Simulation summary

Q: What does r2SCAN+rVV10 with HSE06 band edges give for Fm-3m LaMg3(100) on Fm-3m SrO(100) (remark: this method failed a lab check: a barrier's change between two metals on one substrate)?
A: The electron barrier is 0.646 eV and the hole barrier is 4.13 eV.

Q: What does r2SCAN+rVV10 with HSE06 band edges give for Fm-3m Al(100) on P4/nmm PrOCl(001) (remark: this method failed a lab check: a barrier's change between two metals on one substrate; 4f levels left out)?
A: The electron barrier is 2.03 eV and the hole barrier is 3.86 eV.

Q: What does r2SCAN+rVV10 with HSE06 band edges give for I4/mcm CuAl2(211)/F-43m ZnS(100) (remark: this method failed a lab check: a barrier's change between two metals on one substrate)?
A: The electron barrier is 1.35 eV and the hole barrier is 2.06 eV.

Task: estimate the r2SCAN+rVV10 with HSE06 band edges result for P6/mmm MgB2(10-11) on Fm-3m SrS(100) (remark: this method failed a lab check: a barrier's change between two metals on one substrate).
Answer: electron barrier 0.443 eV and hole barrier 2.97 eV

Task: estimate the r2SCAN+rVV10 with HSE06 band edges result for P63/mmc Co(10-11)/I-43d Th3P4(110) (remark: this method failed a lab check: a barrier's change between two metals on one substrate).
Answer: electron barrier -0.207 eV and hole barrier 0.753 eV

Q: What does r2SCAN+rVV10 with HSE06 band edges give for P63/mmc Zr2InN(0001)/F-43m BN(111)A, fit 3 (remark: this method failed a lab check: a barrier's change between two metals on one substrate)?
A: The electron barrier is 3.00 eV and the hole barrier is 2.79 eV.

Task: estimate the r2SCAN+rVV10 with HSE06 band edges result for P63/mmc Tm(10-11)/R-3m BaGeF6(11-20) (remark: this method failed a lab check: a barrier's change between two metals on one substrate; 4f levels left out).
Answer: electron barrier 0.805 eV and hole barrier 7.75 eV

Q: What does r2SCAN with HSE06 band edges give for YAs in contact with Ge(111) (remark: this method failed a lab check: a barrier's change between two nitrides or other such compounds on Si or Ge)?
A: The electron barrier is 0.0257 eV and the hole barrier is 0.627 eV.